sodium silver chloride Na2AgCl3 (Immm), (0 1 0) surface plane, d_slab = 11.1 Å
functional: DFT (r2SCAN)
calculated band gap: 3.44 eV

ordered HfS1.5Se0.5 (P3m1), neutral H interstitial, 24 atoms/cell
functional: HSE06+D3(BJ)
calculated gap between the highest occupied and lowest unoccupied levels: 0.000 eV

antiperovskite Mn4N (Pm-3m)
functional: BEEF-vdW
electronic density of states near the Fermi level (within about 0.4 eV): 1.295 states/eV per atom
spin polarisation near the Fermi level: 24.00 %
largest atomic spin magnetic moment: 3.491 Bohr magnetons
expt.: ordered moment 3.53 μB (ε, for Mn, 300 K, corner site Mn I (0,0,0), neutron diffraction)

ordered Cd0.8Zn0.2S0.6Se0.4 (Cm)
functional: HSE03
calculated band gap: 1.64 eV

GaAlSbP (Pm)
functional: DFT (LDA)
reciprocal of the direction-averaged inverse hole effective mass: 0.146 m_e
enthalpy of mixing ΔH_mix from the R3m end members GaAlSb2 and GaAlP2: 68.82 meV/atom

Pd-Ni-Au-Sn compound PdNi2Au3Sn6 (P-3m1), (10-10) surface plane, d_slab = 10.7 Å
functional: DFT (r2SCAN)
specific surface energy: 0.89 J m⁻²

Mg-Pd-Al compound Mg4PdAl (I422), (1 0 0) surface plane, d_slab = 13.4 Å
functional: DFT (r2SCAN)
specific surface energy: 0.97 J m⁻²

K5CoSeO2 (P4/mmm), neutral Se-site vacancy, 36 atoms/cell
functional: hybrid DFT (HSE06)
calculated largest energy gap near the Fermi level: 1.333 eV
calculated gap between the highest occupied and lowest unoccupied levels: 0.426 eV
total magnetic moment per cell: 8 Bohr magnetons
largest atomic spin magnetic moment: 1.868 Bohr magnetons

SrNiSi2 (R-3m), (10-10) surface, 6.7 Å film
functional: hybrid DFT (HSE06)
WF: 3.63 eV

CaRuCoAs2 (I-4m2), (100) surface, 7.9 Å film
functional: MACE-MPA-0 (machine-learned potential)
specific surface energy: 1.15 J m⁻²

Mn-Fe-Ni compound MnFe3Ni (I4mm)
functional: DFT-PBEsol
lowest zone-center optical phonon frequency (negative if imaginary): 168.6 cm⁻¹

V-Mn-Mo compound V4MnMo3 (Im-3m)
functional: PET-OMat-S (machine-learned potential)
B0: 217 GPa

chromium tin oxide CrSnO2 (R-3m), F on the O site, 1 in every 14 substituted
functional: r²SCAN+rVV10
remark: doubtful: it includes the strain energy of another functional's geometry
substitution energy E_sub: 0.12 eV

RuNi2Ga3 (P4/mmm)
functional: DFT-PBEsol
stiffness matrix element C33: 302.9 GPa
stiffness matrix element C44: 87.48 GPa
Poisson's ratio (Voigt–Reuss–Hill average): 0.322
longitudinal sound speed in the polycrystalline material: 5.533 km s⁻¹
aggregate shear-wave velocity VS: 2.834 km s⁻¹
θD from elastic constants: 408.2 K

ordered Cd0.6Hg0.4S0.6Se0.4 (C2)
functional: PET-MAD-S 1.6 (machine-learned potential)
atomic volume: 27.0 Å³ per atom

Sc3GeS2 (P-3m1)
functional: DFT (r2SCAN)
atomic volume: 18.9 Å³ per atom

HfSnS4 (Pmc21), sheet, 3 layers
functional: HSE06+D3
cleavage energy Ecl: 0.23 J m⁻²

calcium mercury oxide CaHgO2 (R-3m), (11-20) surface plane, d_slab = 3.6 Å
functional: DFT (LDA)
specific surface energy: 0.81 J m⁻²

Hf-Rh-Cu-Al compound HfRhCuAl (F-43m), Nb on the Hf site, 1 in every 8 substituted
functional: DFT (r2SCAN)
substitution energy E_sub: 0.88 eV

Ru-Co-Ni-Al compound Ru2Co2NiAl5 (Amm2), (0 1 0) surface plane, d_slab = 8.1 Å
functional: DFT-PBEsol
electronic density of states near the Fermi level (within about 0.2 eV): 0.775 states/eV per atom
spin polarisation near the Fermi level: -6.18 %
largest atomic spin magnetic moment: 0.445 Bohr magnetons

VMoN2 (P-6m2), (11-20) surface, 7.0 Å film
functional: DFT-PBEsol
specific surface energy: 2.93 J m⁻²

barium yttrium platinum phosphide BaYPt2P2 (P-3m1)
functional: MACE-MPA-0 (machine-learned potential)
modulus of rigidity (Hill average): 40.31 GPa
Hill-averaged Young's modulus: 105.7 GPa
stiffness matrix element C11: 174.5 GPa
stiffness matrix element C12: 88.92 GPa
stiffness matrix element C13: 54.74 GPa
stiffness matrix element C33: 118.7 GPa

ordered Mg0.625Zn0.375O (P2/m), Ca on the Mg site (site 2 of 3), 1 in every 10 substituted
functional: DFT (r2SCAN)
unit-cell edge length a: 5.224 Å
lattice constant b: 3.025 Å
lattice parameter c: 10.00 Å
avg. dopant–NN distance (6 neighbors): 2.237 Å
volumetric strain based on volume per atom: 2.917 %

scandium zirconium nitride ScZrN2 (R-3m), (11-20) surface plane, d_slab = 8.0 Å
functional: DFT-PBEsol
WF: 2.43 eV

Ti2Al (P-62m), neutral Ti vacancy (next to 6 Al and 6 Ti), 36-atom cell, Al-rich
functional: DFT-PBEsol
defect formation energy: 2.47 eV

silver aluminate (I-42d), (1 1 0) surface plane, d_slab = 7.0 Å
functional: HISS
calculated min. direct gap: 3.735 eV

Nd2BiSb3O8I2 (I4mm)
functional: DFT-PBEsol
largest atomic spin magnetic moment: 2.801 Bohr magnetons
enthalpy of mixing ΔH_mix from the P4/mmm end members NdBi2O4I and NdSb2O4I: -7.984 meV/atom

potassium mercury chloride K2HgCl4 (C2/m), (0 0 1) surface plane, d_slab = 20.6 Å
functional: hybrid DFT (HSE06)
average nearest-neighbor distance ⟨dNN⟩: 2.763 Å
extent of the slab's atomic coordinates along the surface normal: 18.15 Å
shortest interatomic distance d_min: 2.397 Å

yttrium niobium nitride Y4NbN5 (I4), (1 0 0) surface plane, d_slab = 11.2 Å
functional: hybrid DFT (HSE06)
WF: 2.04 eV

SrPtZn (P4/nmm)
functional: DFT (r2SCAN)
electronic density of states near the Fermi level (within about 0.2 eV): 0.284 states/eV per atom

palladium antimonide Pd3Sb2 (Ibam), (0 1 0) surface plane, d_slab = 5.4 Å
functional: HSEsol
calculated band gap: 0.00 eV

ordered In0.2Al0.8P0.2As0.8 (Imm2), neutral P-on-In antisite defect, 50 atoms/cell
functional: optB88-vdW
calculated largest energy gap near the Fermi level: 0.651 eV
calculated gap between the highest occupied and lowest unoccupied levels: 0.387 eV